First-principles data

SCAN+rVV10 run on monoclinic AlN8Sc5Y2 (No. 12), substitutional carbon impurity at the nitrogen site (next to 4 Sc and 2 Y), on 1 of 16 sublattice sites (remark: doubtful: it includes the strain energy of another functional's geometry) finished: substitution energy E_sub = 4.25 eV